First-principles data

formula & space group & theory & remark & energy of formation [eV/atom] & measured \\
\hline
Al$_{2}$B & R-3m, #166 & r2SCAN+D3(BJ) & - & 0.02 & - \\
CaRh$_{2}$GaSi & I4mm, #107 & DFT (PBEsol) & - & -0.87 & - \\
Y$_{4}$NS$_{3}$ & I4/mmm, #139 & BEEF-vdW & - & -1.89 & - \\
H2CdO2 & Cm & MACE-MPA-0 (machine-learned potential) & - & -1.21 & H2CdO2 (trigonal, P-3m1): formation enthalpy -563 kJ/mol, or -1.17 eV/atom \\
MoZrCrRu & P4mm, #99 & DFT (PBEsol) & - & -0.06 & - \\
Zr3InN & Pmmm & DFT (PBEsol) & - & -0.98 & - \\
Ba$_{2}$Ag$_{2}$SnAs & P-6m2, #187 & DFT (r2SCAN) & - & -0.73 & - \\
ZrMoSi & Pnma, #62 & DFT (LDA) & doubtful: it includes the strain energy of another functional's geometry & -0.76 & - \\
ScHfRuPt & F-43m, #216 & DFT (r2SCAN) & - & -0.96 & - \\
Ta$_{3}$Ti$_{2}$N$_{5}$ & P-6m2, #187 & hybrid DFT (HSE06) & doubtful: it includes the strain energy of another functional's geometry & -1.39 & - \\
MgZn4S2Se3 & R3m & BLYP & - & -0.98 & - \\
TaNbAl & I4mm, #107 & RPA@r2SCAN & - & -0.16 & - \\
Be$_{2}$Zr & P6/mmm, #191 & RPA@r2SCAN & - & -0.20 & - \\
CsNbO3 & P4mm & DFT (PBEsol) & - & -2.56 & - \\
YZn3N3 & P63/mmc & SevenNet-0 (machine-learned potential) & - & -0.47 & - \\
Na$_{3}$CdF$_{6}$ & R3, #146 & hybrid DFT (HSE06) & - & -2.26 & - \\